DFT (r2SCAN) predicts that the (110) face of tetragonal Ir3Co4Pt in P4mm (9.3 Å thick) has a computed band gap of 0.00 eV.
DFT-PBEsol gives the (11-20) face of rhombohedral SrPbSe2 in R-3m (4.4 Å thick) a computed band gap of 2.36 eV.
hybrid DFT (HSE06) gives the (100) face of orthorhombic KGeNO in Pca2_1 (11.5 Å thick) a computed band gap of 3.67 eV.
HISS gives a (100)-oriented film of ScHf2Zn9 (roughly 8 angstroms thick, using the ordered phase's crystallographic axes) a computed band gap of 0.00 eV.
vdW-DF predicts that the (101) face of tetragonal Y4Sc3 in I4/mmm (3.4 Å thick) has a computed band gap of 0.00 eV.
DFT (LDA) predicts that rhombohedral AgSb3 in R-3m has a computed band gap of 0.00 eV.
DFT-PBEsol gives a (101)-oriented film of Ti2Ni (around 14 Å thick, {310} surface in the parent cubic setting, substitutional Zr on the outermost Ti sites) a computed band gap of 0.00 eV.
hybrid DFT (HSE06) predicts that the (10-10) face of trigonal Li3CeSb2 in P-3m1 (3.9 Å thick) has a computed band gap of 0.00 eV.
DFT (r2SCAN) predicts that the (100) face of tetragonal CrRh2Co in I4/mmm (7.4 Å thick) has a computed band gap of 0.00 eV.
hybrid DFT (HSE06) gives the (010) surface of InGaAs2 in Pmc21 (21.6 Å film) a computed band gap of 0.96 eV. As measured, Ga0.5In0.5As (alloy) has a band gap of 0.8 eV (polycrystal, 100 K, direct, n = 5e16 to 2.5e18 cm-3, photoconductivity).
v2-sregTM predicts that the (100) face of monoclinic Nb2Ti3C5 in C2/m (4.4 Å thick) has a computed band gap of 0.00 eV.
WC predicts that the (110) surface of Mg3ZnIn2 in P4/mmm (8.9 Å film) has a computed band gap of 0.00 eV.
DFT (r2SCAN) gives the (110) face of tetragonal IrRh4Al5 in P4/mmm (8.4 Å thick) a computed band gap of 0.00 eV.
DFT (r2SCAN) predicts that MgFeF4 in C2/c has a computed band gap of 1.17 eV.
DFT-PBEsol gives a (001)-oriented film of FeRh2Al8 (~11 Å thick, indexed on the ordered crystal's axes, outermost Al replaced by In) a computed band gap of 0.00 eV.
DFT (LDA) predicts that the (11-20) face of trigonal Al4N2PAs in P3m1 (8.8 Å thick) has a computed band gap of 1.01 eV.
DFT (LDA) gives monoclinic BaSn5Te6 in C2/m a computed band gap of 0.49 eV.
HISS predicts that the (110) face of orthorhombic SrCO3 in Ama2 (5.4 Å thick) has a computed band gap of 5.93 eV.
HSE03 predicts that the (110) surface of AgCu3 in P4/mmm (7.6 Å film) has a computed band gap of 0.00 eV.
GAM gives the (100) face of tetragonal MoPt4 in I4/m (12.4 Å thick) a computed band gap of 0.00 eV.
r2SCAN+SOC gives the (001) face of monoclinic Y2PtSi in P2_1/m (14.6 Å thick) a computed band gap of 0.00 eV.
hybrid DFT (HSE06) predicts that the (100) face of monoclinic Bi2Se3 in P2_1/m (7.2 Å thick) has a computed band gap of 1.68 eV. Experimentally, bulk Bi2Se3 (tetradymite, R-3m) has a band gap of 0.27 eV (298 K).
hybrid DFT (HSE06) gives the (001) face of triclinic KBr3 in P-1 (21.0 Å thick) a computed band gap of 2.69 eV.
hybrid DFT (HSE06) predicts that the (010) face of monoclinic SrSn5Te6 in C2/m (20.2 Å thick) has a computed band gap of 0.67 eV.